Computed values

## non-crystalline In–Ga–Zn oxide with [In]:[Ga]:[Zn] = 3:1:1, In atom (bonded to 6 O; 3.75 Å from the defect) at an O vacancy holding one H (charge +1; as H on metal; the missing O was bonded to 2 In and 1 Ga; nearest metals Ga at 1.6 Å, In at 2.2 Å, In at 2.6 Å, In at 3.2 Å and In at 3.6 Å)
r2SCAN results
remark: such values missed their lab check, which had only other elements; a learned potential made the glass
quadrupole coupling C_Q of ¹¹⁵In: -185 MHz
field-gradient asymmetry η: 0.79

## beta-Ga2O3 (space group C2/m), Al on Ga's site next to interstitial O, charge +1, spin 1/2, on the Ga site with 6 O at a mean 2.00 Å, about C1 symmetry, nucleus: O with 3 Ga at 1.89 to 2.09 Å and 1 Al at 1.96 Å, 2.54 Å from the atom with the most spin
DD-PBE0 on HSE06 geometries results
isotropic ¹⁷O hyperfine coupling a: -2.79 MHz
axial ¹⁷O hyperfine coupling b (A∥ = a + 2b): -2.66 MHz
quadrupole coupling eQVzz/h of ¹⁷O: -2.84 MHz
net spin on the atom (in its Voronoi cell): 0.012 electrons

## Ru(0001)-p(2×2)-O (θ = 1/4, hcp sites), O atom (in CH3O3S; bonded to S, and to Ru of the surface; one of 3 alike) of reacted MeSO3H (split into CH3O3S (on Ru) and H (on O)), coverage 0.99 × 10¹⁴ cm⁻²
RPBE ΔSCF on r2SCAN+rVV10 geometries results
remark: its lab check passed, but had no case like this; other products may be lower
core-level O 1s binding energy (from the Fermi level, calibrated to one measured line): 532.12 eV

## vacancy-compensated Sc-doped Pca2₁ Hf0.5Zr0.5O2, Sc on 6.25% of cation sites and vacancies on 1.56% of O sites, coherent with the (001) plane of the polar phase at +2% biaxial strain, in its own most stable orientation, one SQS supercell (Hf15Zr15Sc2O63)
HSE06 on r2SCAN+rVV10 geometries results
remark: not checked against measurements
calculated band gap (counting any defect levels): 5.1 eV

## an adlayer of CO on Ni-terminated δ-Ni2Si(100) (axes b < a < c), 1.05 nm² cell
r2SCAN+rVV10//rev-vdW-DF2 results
remark: not checked against measurements; the surface itself rearranges; a forced packing, past saturation
mean adsorption energy per adsorbate (negative if bound) (13.4 per nm²): -1.01 eV
mean adsorption energy per adsorbate (negative if bound) (14.3 per nm²): -0.91 eV

## bimolecular gas-phase exchange CuCl + SiH(CH3)3 → CuH + SiCl(CH3)3
ωB97X-D3(BJ) results
activation entropy at 298 K and 1 bar (from separated reactants, singlet path): -148.9 J/(mol K)
zero-point contribution to the activation enthalpy (from separated reactants, singlet path): 0.5 kJ/mol

## substrate-free Hf0.5Zr0.5O2 film 6 cation layers thick, cut parallel to the (001) plane of the monoclinic P21/c crystal, Hf and Zr planes interleaved one by one, top and bottom faces each gaining 2 O as peroxide per 27 Å² cell
r2SCAN+rVV10 results
remark: not checked against measurements; rough
energy of a triplet state above the singlet: 3.0 eV

## otherwise H-terminated Si0.75Ge0.25(001)-(2×1), coherently strained to Si (−1.0% strain), reaction B2H6(g) → BH3* + BH3(g) (dissociative adsorption) at the two atoms of one dimer (bare Ge and bare Ge), 2.36 nm² surface cell
RPBE//r2SCAN+rVV10 results
remark: not checked against measurements; one random arrangement of the alloy
adsorption energy before reaction (negative if bound): 0.08 eV
reaction energy (from the separated reactants to the separated products): 0.93 eV

## β-Si3N4(0001) with 6.0 NH2 and 6.0 NH per nm², band of the scissor of NH2 bonded to Si (mixed with the antisymmetric deformation of CH3 bonded to N; one mode per cell) at the reacting site after the step N-H* + SiMe2(NMe2)2 → N-SiMe(NMe2)2* + CH4, 1.5 nm² cell
rev-vdW-DF2 results
remark: such values missed their lab check in r2SCAN+rVV10; the product may have lower forms
harmonic wavenumber: 1492 cm-1

## an isolated pair of neutral Ar and Sr atoms, lowest electronic state found, the interaction energy over the bare nuclei's repulsion
scalar-relativistic r2SCAN results
remark: not checked against measurements
screening function (2 Å apart): 0.000950
screening function (2.2 Å apart): 0.000527
screening function (2.4 Å apart): 0.000298
screening function (2.6 Å apart): 0.000179
screening function (2.8 Å apart): 0.000116
screening function (3 Å apart): 8.2e-05

## Mo (space group Im-3m, cubic), O atoms dispersed at random in the lattice interstices, concentration of 6.0 per 100 host sites
LDA on PBEsol geometries results
remark: not fully relaxed
density of states at the Fermi level: 0.65 states/(eV atom)

## non-crystalline In–Ga–Zn oxide with [In]:[Ga]:[Zn] = 5:1:6, O atom (bonded to 2 In and 2 Zn; 2.42 Å from the defect) at interstitial H (charge -1; as a hydroxyl; nearest metals Zn at 2.3 Å, Zn at 2.4 Å, Zn at 2.8 Å, Zn at 2.8 Å and In at 2.8 Å)
r2SCAN results
remark: such values missed their lab check; a learned potential made the glass; it may ionize in a larger cell; metals trap two of the electrons, and in HSE06 such forms are almost never as stable as charge +1; includes a lasting rearrangement of the glass
quadrupole coupling C_Q of ¹⁷O: -1.89 MHz
field-gradient asymmetry η: 0.29